First-principles data

Task: estimate the ωB97M-V/SMD//B3LYP-D4 result for the aqueous reaction Si(NH2)3-NHSiH3 + H2F3⁻ (Si–N scission, SiN_x cluster model) (3 added explicit waters, c(etchant) = 1 mol/L, along the associative path) (remark: this method missed its lab check; the change with temperature is unreliable; probably overstates the barrier, as another protonated group would leave first; ωB97M-V's Si-N barriers are far below those from measured etch rates).
Answer: Gibbs energy barrier at 80 °C (largest rise from the reactants or any minimum reached first) 40.2 kJ/mol and log10 of the Eyring rate per bond in s⁻¹ (80 °C, 1 mol/L of etchant) 6.9